r²SCAN predicts that NiRu4Ir5 (space group P4/mmm) has an interband ε2 (0.5 eV) of 216, an interband ε2 (0.75 eV) of 109, an interband ε2 (1 eV) of 66, an interband ε2 (1.25 eV) of 51, an interband ε2 (1.5 eV) of 46 and an interband ε2 (2 eV) of 40. r²SCAN predicts that Al3Ge2Mg3Ni (space group P-62m, no. 189) has an interband ε2 (3 eV) of 26 and an interband ε2 (5 eV) of 7.3. r²SCAN gives Ge4IrLa2Pd (space group Amm2, no. 38) an interband ε2 (3 eV) of 11 and an interband ε2 (5 eV) of 9.5. r²SCAN predicts that CaP2RhRu (space group I-4m2, no. 119) has an interband ε2 (3 eV) of 11 and an interband ε2 (5 eV) of 8.2. r²SCAN gives InMgSi (space group P21/m, no. 11) an interband ε2 (3 eV) of 23 and an interband ε2 (5 eV) of 5.0. r²SCAN gives Rh7Si4Zr3 (space group C2/m, no. 12) an interband ε2 (0.5 eV) of 69, an interband ε2 (0.75 eV) of 39, an interband ε2 (1 eV) of 34, an interband ε2 (1.25 eV) of 30, an interband ε2 (1.5 eV) of 30 and an interband ε2 (2 eV) of 24. r²SCAN predicts that AgY3 (space group Pnma, no. 62) has an interband ε2 (0.5 eV) of 48, an interband ε2 (0.75 eV) of 35, an interband ε2 (1 eV) of 32, an interband ε2 (1.25 eV) of 30, an interband ε2 (1.5 eV) of 25 and an interband ε2 (2 eV) of 19. r²SCAN gives Cu2MgY2 (space group P4/mbm, no. 127) an interband ε2 (3 eV) of 9.8 and an interband ε2 (5 eV) of 5.8.